Gd2O3 in P63mc by r2SCAN+rVV10 (remark: the magnetic order is undecided) → magnetization M 0.00 μ_B/atom
Ac8Pd9Se12 in I-42d by r²SCAN → magnetization M 0.00 μ_B/atom